| Compound | Space group | Case | Theory | Remark | Result |
|---|---|---|---|---|---|
| Ag3 Bi1 Cd2 O6 | C2/m | - | LDA | doubtful: the average over energy may be far from the value at the Fermi level itself, and can even change the other way | electronic density of states near the Fermi level (within about 0.4 eV) 0.258 states/eV per atom |
| Ca2 Pd4 Si3 Sn1 | P-4m2 | Ga_Si (5-fold site), 1 in every 12 substituted | HSE06 | - | electronic density of states near the Fermi level (within about 0.4 eV) 0.379 states/eV per atom |
| NbW4 | C2/m | (110) surface, 8.5 Å film | r²SCAN | - | γ_surf 3.69 J/m² |
| Al4 As1 In3 P6 | Cm | - | HSE06 | - | calculated largest E_g near the Fermi energy 2.161 eV; calculated highest occupied to lowest unoccupied eigenvalue gap 2.161 eV |
| Ba3 Pt4 Zn7 | P-1 | neutral Zn_i, 28-atom simulation cell | GGA-PBEsol | - | electronic density of states near the Fermi level (within about 0.4 eV) 0.443 states/eV per atom |
| Cu2 La1 Mg1 | - | (10-10)-oriented slab, thickness ~8 Å, Au replacing the outermost Cu atoms | HSE03 | - | electronic density of states near the Fermi level (within about 0.2 eV) 0.569 states/eV per atom |
| (11-20) Al1 Ge2 In1 Sr1 surface | P3m1 | slab thickness = 4.4 Å | HSE12s | doubtful: it includes the strain energy of another functional's geometry | γ_surf 0.69 J/m² |
| I4 Mo1 O1 Tl1 | C2 | ultrathin sheet, 1-layer-thick film | r²SCAN | not the ground state | total magnetic moment per atom 0.14 Bohr magnetons per atom |
| lithium azide (LiN3) | C2/m | - | TASK | - | calculated direct band gap 5.422 eV |
| Al1 Si1 Y1 | I41md | neutral Ar_i, 30-atom simulation cell | r2SCAN+D3(BJ) | - | electronic density of states near the Fermi level (within about 0.4 eV) 0.309 states/eV per atom |
| ordered SrGa1.5Al0.5 | P-6m2 | Sn_Ga (site 2 of 3), 1 in every 12 substituted | LDA | doubtful: it includes the strain energy of another functional's geometry | ΔE_sub -0.31 eV |
| beta-silver aluminium oxide | - | H_O (2-fold site), 1 in every 16 substituted | r²SCAN | - | unit-cell parameter a 5.405 Å; unit-cell parameter b 6.985 Å; c 5.418 Å; mean distance between the dopant and its 2 nearest neighbours 1.814 Å; relative variation of the volume per atom 0.390 % |